DFT results

Within HSE06 at r²SCAN's lattice, Al_La–Ge_La in hexagonal lanthanum(III) oxide (net charge -1, C1 with pseudo-Cs symmetry) is found to have a ⟨d(Al–O)⟩ over 4 O neighbors of the defect Al of 1.797 angstrom.